{"formula": "O on N's site with added H near the interface of Si3N4 on the polar faces of Al0.25Ga0.75N", "case": "site in Al0.25Ga0.75N, distance to interface 1 = 4.1 Å, Al0.25Ga0.75N(0001) metal face next to Si3N4", "xc": "DFT-HSE06", "remark": "one site in one model; shallow levels aren't counted; the passivant doesn't stay bonded at the defect; its depth differs with its charge", "q(EF = E_VBM), Al0.25Ga0.75N [e]": 2, "equilibrium charge state with EF at the conduction band edge of Al0.25Ga0.75N [e]": 0.00}